Simulation summary

## Si dangling bond (backed by three N) near the interface of SiO2 on Si3N4, 6.8 Å into the amorphous Si3N4 from interface 1
HISS results
remark: one site in one model; a metastable level in HSE06; a nearby site is lower; a lower state of another sort isn't counted; the same calculation in HSE06 missed its lab check
(+1/0) charge transition level above the a-Si3N4 VBM: 4.18 eV
(0/-1) charge transition level above the a-Si3N4 VBM: 3.93 eV